a shorted capacitor of polar (Pca21) Hf0.5Zr0.5O2 (001) between Nb(001) electrodes, 8 cation planes thick, ordered alloy, bcc Nb strained to fit the film, abrupt single-domain model, polarization counted from cubic fluorite by PBEsol with a finer k-mesh on r2SCAN+rVV10 geometries (remark: the same calculation in r2SCAN+rVV10 missed its lab check; includes any change in the interface's bonding) -> n-type SBH difference between polarization states (away from minus toward the electrode) 0.27 eV
a shorted capacitor of polar (Pca21) Hf0.5Zr0.5O2 (001) between W(110) electrodes, 8 cation planes thick, ordered alloy, bcc W strained to fit the film, abrupt single-domain model, polarization counted from cubic fluorite, with Mo in place of all the outermost cations and 1 O added for each outermost cation at its top interface, at the top electrode by RPBE on r2SCAN+rVV10 geometries (remark: the same calculation in r2SCAN+rVV10 missed its lab check; sensitive to spin; includes any change in the interface's bonding) -> n-type SBH difference between polarization states (away from minus toward the electrode) 0.00 eV